First-principles data

## Cs2K2Cu3Ag in No. 25
HSEsol+SOC results
calculated electronic band gap: 0.00 eV

## CdBr3 in C2
HSE06 results
remark: doubtful: it relaxed to a cell whose proportions differ from the given one's by over 8%
formation energy: -0.79 eV per atom

## InBiO4 in No. 65
r²SCAN results
wavenumber of the lowest-lying optical phonon at the Brillouin zone centre (negative if imaginary): 70.12 cm^-1

## HfSn3SSe7 in No. 156
r2SCAN+D3(BJ) results
average volume per atom: 25.6 Å³ per atom